Calculations on La2Pd3Ge in Fmmm with r²SCAN yield an ε″ (interband, 3 eV) of 11 and an ε″ (interband, 5 eV) of 7.0.

Calculations on orthorhombic LaZn5Al7 intermetallic in Imm2 with r²SCAN yield an ε″ (interband, 0.5 eV) of 211, an ε″ (interband, 0.75 eV) of 116, an ε″ (interband, 1 eV) of 87, an ε″ (interband, 1.25 eV) of 60, an ε″ (interband, 1.5 eV) of 44 and an ε″ (interband, 2 eV) of 24.

With r²SCAN, we obtain for rhombohedral MgFe3Rh4 intermetallic in R-3m an ε″ (interband, 0.5 eV) of 13, an ε″ (interband, 0.75 eV) of 12, an ε″ (interband, 1 eV) of 21, an ε″ (interband, 1.25 eV) of 31, an ε″ (interband, 1.5 eV) of 37 and an ε″ (interband, 2 eV) of 30.

With r²SCAN, we obtain for monoclinic Ca5Ag4 intermetallic in C2/m an ε″ (interband, 3 eV) of 2.7 and an ε″ (interband, 5 eV) of 2.7.

Calculations on hexagonal PrRhIn intermetallic in P-62m with r²SCAN yield an ε″ (interband, 3 eV) of 13 and an ε″ (interband, 5 eV) of 5.9.

With r²SCAN, we obtain for hexagonal LaYRu intermetallic in P-62m an ε″ (interband, 3 eV) of 18 and an ε″ (interband, 5 eV) of 4.6.

Calculations on tetragonal CaTi2Ir2 intermetallic in I4/mmm with r²SCAN yield an ε″ (interband, 3 eV) of 12 and an ε″ (interband, 5 eV) of 14.

Calculations on hexagonal europium indium phosphide EuIn2P2 in P63/mmc with r²SCAN+rVV10 yield an ε″ (interband, 3 eV) of 13 and an ε″ (interband, 5 eV) of 11.